First-principles data

At the the study of doping limits (r2SCAN, against HSE06's band edges) level, BaPb2Ti2O7 [No. 44] shows a p-type doping limit above the valence-band top of 1.05 eV and a n-type doping limit below the conduction-band bottom of 1.02 eV.
According to the study of doping limits (r2SCAN, against HSE06's band edges), CdInO(BO3) [No. 62] has a p-type doping limit above the valence-band top of 1.80 eV and a n-type doping limit below the conduction-band bottom of 0.28 eV.
According to the study of doping limits (r2SCAN, against HSE06's band edges), BaBiO2Cl [Cmcm] has a p-type doping limit above the valence-band top of 0.70 eV and a n-type doping limit below the conduction-band bottom of 0.66 eV.
According to the study of doping limits (r2SCAN+rVV10, against HSE06's band edges), InN [R3m] has a p-type doping limit above the valence-band top of 0.02 eV.
At the the study of doping limits (r2SCAN+rVV10, against HSE06's band edges) level, Zn2InSbN4 [No. 31] shows a p-type doping limit above the valence-band top of 0.89 eV and a n-type doping limit below the conduction-band bottom of -0.40 eV.
At the the study of doping limits (r2SCAN, against HSE06's band edges) level, NbRuAs [No. 216] shows a p-type doping limit above the valence-band top of -0.21 eV and a n-type doping limit below the conduction-band bottom of -0.39 eV.
At the the study of doping limits (r2SCAN, against HSE06's band edges) level, KAlP2 [No. 19] shows a p-type doping limit above the valence-band top of 0.19 eV.
At the the study of doping limits (r2SCAN, against HSE06's band edges) level, Hg5Ga2Se8 [I-4m2] shows a p-type doping limit above the valence-band top of 0.52 eV and a n-type doping limit below the conduction-band bottom of -0.40 eV.
According to the study of doping limits (r2SCAN, against HSE06's band edges), BaSr2Mg2Cu2As2P2 [No. 147] has a p-type doping limit above the valence-band top of -0.79 eV and a n-type doping limit below the conduction-band bottom of 0.55 eV.
According to the study of doping limits (r2SCAN+rVV10, against HSE06's band edges), ordered Ga0.5Al0.5Te [No. 186] has a p-type doping limit above the valence-band top of -0.83 eV.
At the the study of doping limits (r2SCAN+rVV10, against HSE06's band edges) level, marcasite-type RuTe2 [Pnnm] shows a p-type doping limit above the valence-band top of -0.94 eV and a n-type doping limit below the conduction-band bottom of -0.38 eV.
At the the study of doping limits (r2SCAN, against HSE06's band edges) level, Ca2PbO4 [No. 55] shows a p-type doping limit above the valence-band top of 1.18 eV and a n-type doping limit below the conduction-band bottom of -0.05 eV.
At the the study of doping limits (r2SCAN+rVV10, against HSE06's band edges) level, Sr3TeS2 [No. 164] shows a p-type doping limit above the valence-band top of -0.51 eV, a n-type doping limit below the conduction-band bottom of -1.34 eV and a higher doping limit of -0.51 eV.
At the the study of doping limits (r2SCAN+rVV10, against HSE06's band edges) level, Tl4Ti3O8 [P-3m1] shows a p-type doping limit above the valence-band top of 0.80 eV and a n-type doping limit below the conduction-band bottom of 0.63 eV.
According to the study of doping limits (r2SCAN, against HSE06's band edges), CsScSe2 [R3m] has a p-type doping limit above the valence-band top of -0.20 eV, a n-type doping limit below the conduction-band bottom of 0.28 eV and a higher doping limit of 0.28 eV.
According to the study of doping limits (r2SCAN+rVV10, against HSE06's band edges), Se7S2 [No. 5] has a p-type doping limit above the valence-band top of -0.56 eV.
At the the study of doping limits (r2SCAN+rVV10, against HSE06's band edges) level, AgGa5S8 [No. 111] shows a p-type doping limit above the valence-band top of 0.39 eV, a n-type doping limit below the conduction-band bottom of 0.74 eV and a lower doping limit of 0.39 eV.
According to the study of doping limits (r2SCAN, against HSE06's band edges), MgZn2O3 [Cmc21] has a p-type doping limit above the valence-band top of 0.13 eV and a n-type doping limit below the conduction-band bottom of -1.29 eV.
According to the study of doping limits (r2SCAN, against HSE06's band edges), CaAl2Si2-type BaMg2As2 [P-3m1] has a p-type doping limit above the valence-band top of -0.07 eV and a n-type doping limit below the conduction-band bottom of -0.68 eV.
At the the study of doping limits (r2SCAN, against HSE06's band edges) level, Cs2ZnGeSe4 [No. 5] shows a p-type doping limit above the valence-band top of 0.33 eV and a n-type doping limit below the conduction-band bottom of 0.65 eV.
According to the study of doping limits (r2SCAN, against HSE06's band edges), Bi4MgO9 [No. 13] has a p-type doping limit above the valence-band top of 1.58 eV.
At the the study of doping limits (r2SCAN, against HSE06's band edges) level, BaAgCuGeS4 [No. 82] shows a p-type doping limit above the valence-band top of -0.24 eV and a n-type doping limit below the conduction-band bottom of 1.17 eV.
At the the study of doping limits (r2SCAN, against HSE06's band edges) level, K15In7Ir8O30 [P-1] shows a p-type doping limit above the valence-band top of -2.16 eV and a n-type doping limit below the conduction-band bottom of 2.18 eV.
At the the study of doping limits (r2SCAN, against HSE06's band edges) level, LiCuP2N4 [No. 82] shows a p-type doping limit above the valence-band top of -1.51 eV and a n-type doping limit below the conduction-band bottom of 2.23 eV.